When a neutral Zr-site vacancy ($\mathrm{V_{Zr}}$) (site 2 of 3) in Zr$_6$NbMoC$_8$ (space group C2/m) (calculated in a cell of 48 atoms) is calculated with r²SCAN, the avg. 1NN radial relaxation around the defect (+ outward, − inward) is 0.134 Å and the largest displacement of a host atom is 0.145 Å.